Formula, Symmetry, Functional, Second-order elastic constant C44 [GPa], Poisson's ratio from the Hill-averaged bulk and shear moduli, Longitudinal sound speed in the polycrystalline material [km s⁻¹], v_t (polycrystal) [km s⁻¹], Elastic-constant Debye temperature T_D [K]
CsCl-type ZnLa, Pm3̄m, DFT-PBEsol, 39.66, 0.282, 3.621, 1.994, 225.9